Computed values

## orthorhombic (Pca2_1) ZrO2(001) ferroelectric capacitor with Al(111) electrodes at zero bias, 8 cation layers thick, fcc Al strained to match the film, abrupt interfaces, single domain, polarization referenced to cubic fluorite
LDA on r2SCAN+rVV10 geometries results
remark: the same calculation in r2SCAN+rVV10 missed its lab check; the electrode is strained by up to 6.5%; includes any change in the interface's bonding
change in electron Schottky barrier height on polarization reversal (P away from minus toward the electrode): -0.25 eV

## amorphous InZnO_x (In/Zn = 2/1), Zn atom (bonded to 4 O; 3.58 Å from the defect) at an O vacancy with one H 2.5 Å away (charge -1; as H on metal; the missing O was bonded to 4 In; the metals nearest to the vacant site are In at 1.6 Å, In at 1.9 Å, In at 2.4 Å, In at 2.6 Å and Zn at 3.6 Å)
HSE06 on r2SCAN geometries results
remark: such values missed their lab check; a learned potential made the glass; it may ionize in a larger cell; metals trap two of the electrons, and in HSE06 such forms are almost never as stable as charge +1
nuclear quadrupole coupling constant C_Q of ⁶⁷Zn: 10.4 MHz

## amorphous InGaO_x (In/Ga = 1/2), Ga atom (bonded to 5 O; to 4 O without the defect; 2.19 Å from the defect) at an O vacancy (charge +2; the missing O was bonded to 3 Ga; nearest metals Ga at 2.2 Å, Ga at 2.6 Å, Ga at 2.6 Å, Ga at 3.1 Å and Ga at 3.2 Å)
r2SCAN results
remark: such values missed their lab check; a learned potential made the glass; includes a lasting rearrangement of the glass; the sign means little, as η is near 1
⁷¹Ga NMR quadrupolar coupling parameter C_Q: -19.9 MHz
asymmetry parameter of the nuclear quadrupole interaction: 0.98

## the reactant complex of the gas-phase ligand exchange Rh(CH2CHCH2)(CO)2 + Ga(CH3)3 → Rh(CH3)(CO)2 + Ga(CH2CHCH2)(CH3)2, singlet
PBE0-D3(BJ)//ωB97X-D3(BJ) results
remark: not checked against measurements
H(298 K) − ΣH(free reactants, 298 K): -43.6 kJ/mol

## α-cristobalite SiO2(101) slab bearing 4.9 single silanols (≡Si-OH) per square nanometer of surface, band of the C-C stretch of CH3 bonded to C (mixed with the symmetric N-C stretch of CH2 bonded to C and N; rock of CH3 bonded to C; the 2nd highest in wavenumber of 3 such; one mode per cell) at the reacting site after the step O-H* + SiMe3(NEt2) → O-SiMe2(NEt2)* + CH4, cell covering 1.6 square nanometres
rev-vdW-DF2 results
remark: not checked against measurements; the product may have lower forms
infrared intensity per cell for polarization perpendicular to the surface: 14 km/mol

## HBr* + O* → OH* + Br* at the Mo/Si-terminated (110) facet of tetragonal MoSi2
r2SCAN+rVV10//rev-vdW-DF2 results
remark: the same calculation in rev-vdW-DF2 missed its lab check
ΔE‡ from the separately adsorbed reactants: 0.27 eV

## NiCl2 + B → NiCl + BCl reaction with all species adsorbed on Ni(111)
rev-vdW-DF2 results
remark: this method missed its lab check; the saddle is only one stage's, and another may be higher; a lower path, on which other bonds change too, may exist; DFT didn't follow the whole path
ΔE‡ from the separately adsorbed reactants: 0.49 eV

## atomic F adsorbed on Al-terminated γ-TiAl(110) precovered with 21.2 F per nm², 1.37 nm² cell
RPBE//rev-vdW-DF2 results
remark: the same calculation in rev-vdW-DF2 missed its lab check on clean surfaces; the surface itself rearranges; an adsorbed state may be short-lived; the layer has a lower arrangement that the search missed; may include a further rebuilding of the surface; the layer is metastable
surface binding energy of the adsorbate, Eb (negative if bound): -5.80 eV

## clean β-Si3N4(0001) slab, C atom (in C2F3; bonded to 2 F and C, and to Si of the surface) of reacted hexafluorobutadiene (split into C2F3 (on N and Si), C2F2 (on N and Si) and F (on Si)), 0.67 nm⁻² coverage
HSE06 ΔSCF on r2SCAN+rVV10 geometries results
remark: not checked against measurements; the surface is metastable, as it has a lower form; other products may be lower; less sure, as electrons probably drifted into a level that the hole pulls down
C 1s binding energy shift relative to C bonded to 2 F and C in gas-phase C4F6: -1.43 eV

## ordered In0.25Al0.75P (P-43m), point defect Mn_Al, ordered alloy
r2SCAN results
Q_Bader(Mn), q = +1: 0.99 e
Q_Bader(Mn), q = 0: 1.03 e
Q_Bader(Mn), q = -1: 1.02 e

## Aurivillius-phase SrBi2Ta2O9 (Cmc21), point defect Au_i
r2SCAN with HSE06 band edges results
remark: a further charge may be stable; a lower state may be missing
maximum stable charge state: 5 e
lowest stable defect charge state: -1 e

## elementary step HfBr4* → HfBr3* + Br* on the Si-terminated (210) surface of HfSi (cell with b < c < a)
rev-vdW-DF2 results
remark: this method puts whole depositions too far uphill
reaction energy E_rxn, non-interacting separate adsorbates: -0.04 eV

## In2O3 (Ia-3) doped with germanium to 4.8×10²⁰ cm⁻³ (1.56% of the indium sites), periodic neutral impurity centers of point group -3, first coordination shell of 6 O, pristine r2SCAN lattice vectors, non-SOC calculation
r2SCAN results
remark: not checked against measurements; another form is close in energy, and other methods may prefer it
EF − EC (undoped host with the same number of electrons in jellium): 0.846 eV

## amorphous InGaO_x (In/Ga = 1/1), O atom (bonded to 2 In and 1 Ga; 3.91 Å from the defect) at interstitial H (charge -1; as a hydroxyl; nearest metals In at 2.4 Å, Ga at 2.6 Å, In at 2.8 Å, Ga at 3.1 Å and Ga at 3.3 Å)
r2SCAN results
remark: not checked against measurements; a learned potential made the glass; metals trap two of the electrons, and in HSE06 such forms are almost never as stable as charge +1; without the cell's charged background, about 0.2 eV higher per unit of positive charge; with the core hole its sign may differ
initial-state O 1s core-level binding energy shift relative to the O average in the defect-free film: -0.08 eV
initial-state ΔBE(O 1s) vs. the same atom without the defect: -0.29 eV

## La atom inserted into amorphous Ru46W28N26, atom relaxed after insertion at the largest voids, unweighted mean over sites
r2SCAN results
remark: a learned potential made the glass
net Bader charge on La in the relaxed resting position: 1.67 e
volume enclosed by the zero-flux surfaces around La at its equilibrium site: 17.8 Å³
local magnetic moment of La in the relaxed position: 0 μ_B
distance from La to its nearest neighbor at rest: 2.44 Å

## sapphire (Al2O3), point defect Pd_Al, charge -2, spin 1/2, about C1 symmetry, nucleus: O with 3 Al at 1.78 to 1.89 Å and 1 Pd at 2.07 Å, 2.07 Å from the atom with the most spin
r2SCAN on HSE06 geometries results
remark: in a test radical the isotropic part was over 25% off the all-electron value
a_iso(¹⁷O): -44.1 MHz
anisotropic ¹⁷O hyperfine coupling constant b (A∥ = a + 2b): -13.3 MHz

## gaseous Hf(NMe2)3(O2CH)⁺, doublet, cation of: tris(dimethylamido)(formato)hafnium
ωB97X-D3(BJ) results
smallest angle subtended at hafnium by its nitrogen and oxygen neighbours: 83 °
∠(N–Hf–O)_max: 143 °
O–Hf–O interatomic angle: 59 °

## AlH3I_ads + Cu_ads → AlH2I_ads + CuH_ads on the θ-CuAl2(101) surface terminated by both Al and Cu
RPBE//rev-vdW-DF2 results
ΔE‡ from the separately adsorbed reactants: 0.37 eV

## uncovered (110) face of molybdenum, Si atom (bonded to 4 Mo of the surface) of reacted SiI4 (split into Si (on Mo) and 4 × I (on Mo)), 0.89 nm⁻² coverage
r2SCAN on r2SCAN+rVV10 geometries results
remark: other products may be lower
Bader atomic charge q(Si) in the electronic ground state: -0.24 e
Bader atomic charge q(Si) in the core-hole final state, hole charge counted: -0.73 e
increase in the adsorbate's Bader electron population with the core hole (an overestimate of the charge transfer): 1.46

## prereaction complex for the ligand exchange AlH2Cl(g) + BH3(g) → AlH3(g) + BH2Cl(g), spin singlet
ωB97X-D3(BJ) results
boron–chlorine distance for the bond that the reaction forms: 3.66 Å
Mayer bond order of the B–Cl bond formed in the reaction: 0.00

## dissociation of adsorbed cyclo[C(CH3)(O)CHCCHCH] into cyclo[C(CH3)(O)CHCCCH]* and H* on Rh(100)
optB88-vdW//rev-vdW-DF2 results
remark: the same calculation in rev-vdW-DF2 missed its lab check
intrinsic activation energy of the surface step, from the adsorbed reactant: 0.64 eV

## amorphous 1:3:6 indium-gallium-zinc oxide, Ga atom (bonded to 4 O; 3.87 Å from the defect) at an O vacancy (charge 0; the missing O was bonded to 1 Ga and 2 Zn; nearest metals Zn at 1.3 Å, Ga at 1.6 Å, Ga at 2.8 Å, Zn at 2.9 Å and Zn at 3.4 Å)
HSE06 on r2SCAN geometries results
remark: such values missed their lab check; a learned potential made the glass; the sign means little, as η is near 1
⁷¹Ga NMR quadrupolar coupling parameter C_Q: 17.9 MHz

## aqueous-phase process [Ca(C6H5O2)(H2O)5]⁺ + H2O → [Ca(C6H4O2)(H2O)6] + H⁺, ligand, in any protonation state: catecholate
PBE0-D3(BJ)/SMD//B3LYP-D4 with 12 explicit outer waters results
remark: the same calculation in ωB97M-V/SMD missed its lab check; the method's mean absolute error on like measurements is 2.2 log units
acid dissociation exponent at 25 °C: 8.7

## a free-standing (100) film of 6 cation layers cut from body-centred tetragonal (P42/mnm) ZnO, indexed on a 5.5 × 5.5 × 3.3 Å cell, 2×1 cell, with 4 H2O taken up on each face per 36 Å² cell
r2SCAN+rVV10 results
remark: not checked against measurements; some molecules are loosely bound and turn easily; sensitive to the arrangement of H; the k-mesh can miss a band edge
mean electron affinity χ of the two faces, referenced to the bulk conduction band minimum: 4.69 eV